Computed values

DFT-r2SCAN gives Sc$_2$LuAlO$_6$ (scandium lutetium aluminum oxide) in P$\bar{6}$m2 (pressurized to 16 GPa) a computed smallest direct gap of 4.220 eV.
DFT-r2SCAN gives CaPd2As2 in I4/mmm (+3% biaxial strain in the (001) plane) a volume of 19.5 Å³/atom.
DFT-PBEsol predicts that La$_2$ScAlO$_6$ (lanthanum scandium aluminum oxide) in I4/m (+1.6% (001) biaxial strain, out-of-plane dimension fixed) has an electron effective mass of 0.71 m_e.
DFT (LDA) gives cadmoselite (CdSe) (+1.5% shear, axes [11$\bar{2}$0] and [1$\bar{1}$00]) a mean distance to the nearest neighbour of 2.595 Å, a shortest distance from Cd to its first shell of neighbours of 2.595 Å and a longest distance from Cd to its first shell of neighbours of 2.601 Å.
DFT-PBE gives the Ti-Ta-Nb-Al compound TiTaNbAl$_9$ in Fmm2 (+3% shear, axes [001] and [010]) a density of states within about 0.4 eV of the Fermi level of 0.274 states/eV per atom, an energy relative to the unstrained cell of 4.482 meV/atom and a shear stress of 3.016 GPa.
DFT-PBEsol predicts that Ni2Al5 in R-3m (+1.6% biaxial strain in the (0001) plane, other dimensions held) has a density of states within about 0.2 eV of the Fermi level of 0.405 states/eV per atom, an energy relative to the unstrained cell of 5.981 meV/atom and a mean in-plane stress, positive in tension of 3.782 GPa.
DFT-r2SCAN gives Sr$_2$PbTi$_3$O$_9$ (strontium lead titanium oxide) in P4/mmm (pressurized to 16 GPa) an electron effective mass of 0.61 m_e.
HSE06@PBE predicts that ZrHfO$_4$ (zirconium hafnium oxide) in P$\bar{4}$m2 ((001) plane strained biaxially by +1%) has a computed smallest direct gap of 6.218 eV.
DFT-PBEsol predicts that Ga$_5$Al$_3$N$_8$ (gallium aluminum nitride) in Cm (+1.5% [001] uniaxial strain, lateral dimensions fixed) has a hole mass (harmonic mean over directions) of 0.534 m_e, an energy relative to the unstrained cell of 2.612 meV/atom and a uniaxial stress, positive in tension of 5.214 GPa.
DFT-r2SCAN gives Al$_4$NPSb$_2$ in R3m (pressurized to 1 GPa) a lattice constant a of 3.917 Å, a lattice constant c of 39.16 Å, a density of 3.795 g/cm³, a mean distance to the nearest neighbour of 2.293 Å, a shortest distance from P to its first shell of neighbours of 2.339 Å and a longest distance from P to its first shell of neighbours of 2.405 Å.
DFT-PBEsol predicts that SnPbTi$_2$O$_6$ (tin lead titanium oxide) in P4mm (remark: doubtful: it includes the strain energy of another functional's geometry) has a formation energy of -2.34 eV/atom.
DFT-PBEsol predicts that CdZnO$_2$ (cadmium zinc oxide) in Cm has a volume of 13.9 Å³/atom.